{"formula": "CrH2P3O10", "sg": "P21/c", "xc": "r²SCAN+U", "bulk over shear modulus": 1.21, "longitudinal sound speed [km/s]": 5.32, "transverse sound speed [km/s]": 3.34, "mean sound speed [km/s]": 3.67, "Debye temperature [K]": 485, "minimum lattice thermal conductivity [W/(m K)]": 1.3}